rhombohedral In$_{6}$Al$_{7}$ (R-3m, rhombohedral), (10-11) surface, 9.5 Å thick film by HISS => calculated electronic band gap 0.0 eV
trigonal ordered Zr$_{0.5}$Ti$_{0.5}$Se$_{1.5}$Te$_{0.5}$ (P3m1, trigonal), Ga replacing Ti, 1/4 substitution by r2SCAN meta-GGA => density of states N(E) averaged over approximately E$_{F}$ ± 0.4 eV 0.199 states/eV per atom
Sb$_{6}$SeTe$_{8}$, two-dimensional (2D) nanosheet by LAK => electron affinity χ 4.1 eV
Ba2SiO2S2 (P21/m), As substituting for S (5-fold site), 1 in 8 by PET-OMat-S (machine-learned potential) => substitutional energy 2.9 eV
monoclinic PbSn$_{4}$Se$_{5}$ (C2/m, monoclinic), (100) surface, 6.1 Å thick film by r2SCAN meta-GGA (remark: doubtful: the cells may differ in a second way, such as a distortion that only some of them made, so their differences needn't come from the stated change) => ionization potential (IP) 4.9 eV
monoclinic CuGaBr$_{4}$ (C2, monoclinic) by DFT-LDA => average volume per atom 26 Å^3/atom
RhSi2 (Cmce), neutral Si interstitial, 48-atom cell, Si-rich by SOGGA (remark: doubtful: it includes the strain energy of another functional's geometry) => energy of formation 1.3 eV
tetragonal ordered GaAs$_{0.625}$Sb$_{0.375}$ (P-4, tetragonal), S replacing As (site 2 of 4), 1/10 substitution by HSE06 hybrid DFT => calculated largest E$_{g}$ near the Fermi energy 0.713 eV, calculated highest occupied to lowest unoccupied eigenvalue gap 0.000 eV
hexagonal ordered Hf$_{0.5}$Zr$_{0.5}$B$_{2}$ (P6/mmm, hexagonal), (11-20) surface, 9.4 Å thick film by optB88-vdW (remark: doubtful: it includes the strain energy of another functional's geometry) => surface formation energy 3.7 J m-2
Na2AgPO4 (I-42m) by BLYP => electron effective mass m* 0.47 m_e
orthorhombic LaCuO$_{3}$ (Imma, orthorhombic), Pd replacing Cu, 1/8 substitution by r2SCAN meta-GGA => density of states N(E) averaged over approximately E$_{F}$ ± 0.4 eV 0.244 states/eV per atom
Lu4Zr3TiO14 (R-3m) by OFR2 => electron effective mass m* 0.63 m_e
AgAuTe (C2/m) by DFT (PBEsol) => density of states N(E) averaged over approximately E$_{F}$ ± 0.2 eV 0.190 states/eV per atom, G$_{VRH}$ 13.73 GPa, polycrystalline Young's modulus (Hill) 36.74 GPa, Voigt-Reuss-Hill Poisson ratio ν$_{VRH}$ 0.338, aggregate compressional wave velocity V$_{P}$ 2.324 km s⁻¹, v$_{t}$ (polycrystal) 1.151 km s⁻¹
Y4Ag2InGa (R-3m), neutral Y vacancy (14-fold site), 32-atom cell, from the pure elements by DFT (PBEsol) => energy of formation 2.0 eV
tetragonal ScV$_{2}$Ga$_{4}$ (I4/mmm, tetragonal) by HSE06 hybrid DFT (remark: doubtful: it includes the strain energy of another functional's geometry) => E$_{form}$ -0.5 eV/atom
triclinic Sn$_{2}$Si$_{5}$ (P1, triclinic) by DFT-LDA => density of states N(E) averaged over approximately E$_{F}$ ± 0.4 eV 0.112 states/eV per atom
hexagonal HfMnPd$_{6}$ (P6$_{3}$/mmc, hexagonal), Cr replacing Mn, dopant: Cr, 25% by PBEsol+DMFT => long-time d-shell moment in the paramagnet (maximum over sites) 4.046 μ_B, largest instantaneous d-electron local moment 4.187 μ_B
trigonal Hf$_{3}$Sn$_{2}$S$_{2}$Se$_{8}$ (P-3m1, trigonal), neutral S-site vacancy, relative to the pure elements, supercell of 45 atoms by HSE06+D3(BJ) (remark: doubtful: it includes the strain energy of another functional's geometry) => energy of formation 1.8 eV
hexagonal CaNbB$_{4}$ (P6/mmm, hexagonal), (11-20) surface, 4.6 Å thick film by DFT-LDA (remark: doubtful) => density of states N(E) averaged over approximately E$_{F}$ ± 0.2 eV 0.320 states/eV per atom
tetragonal CaMg$_{6}$Y (P4/mmm, tetragonal), Zn replacing Mg (site 1 of 2), 1/24 substitution by WC (remark: doubtful: it includes the strain energy of another functional's geometry) => substitutional energy 0.1 eV
monoclinic ordered Al$_{0.625}$In$_{0.375}$Sb$_{0.5}$As$_{0.5}$ (Cm, monoclinic) by MGGAC => calculated electronic band gap 0.8 eV
cubic ScNbCo$_{4}$ (F-43m, cubic), Pt replacing Co, 1/16 substitution by HISS => density of states N(E) averaged over approximately E$_{F}$ ± 0.4 eV 0.645 states/eV per atom
monoclinic zinc sulfide (Cm, monoclinic), C replacing S (site 4 of 5), 1/20 substitution by HSE06 hybrid DFT (remark: doubtful: it includes the strain energy of another functional's geometry) => substitutional energy 6.9 eV
Gd2O3, (11-20) film, about 7 Å thick by r2SCAN meta-GGA => largest atomic spin magnetic moment 6.897 μ_B